Calculated properties

## Sc3Ir7Si4 (space group C2/m)
DFT-r2SCAN results
elastic modulus c11: 367 GPa
elastic modulus c12: 157 GPa
elastic modulus c13: 173 GPa
elastic modulus c22: 342 GPa
elastic modulus c23: 173 GPa
elastic modulus c33: 315 GPa

## Zr4GeC2Bi (space group P-6m2)
DFT-r2SCAN results
ε_2 at 0.5 eV excluding the intraband (Drude) term: 49
ε_2 at 0.75 eV excluding the intraband (Drude) term: 34
ε_2 at 1 eV excluding the intraband (Drude) term: 30
ε_2 at 1.25 eV excluding the intraband (Drude) term: 25
ε_2 at 1.5 eV excluding the intraband (Drude) term: 19
ε_2 at 2 eV excluding the intraband (Drude) term: 15

## ZrCs4Te4 (space group #137)
r²SCAN+rVV10 results
heat of formation: -1.3 eV per atom

## RuFe3Zr2 (space group #194)
r²SCAN + SOC results
spin-only saturation magnetization μ₀M_s: 0.78 T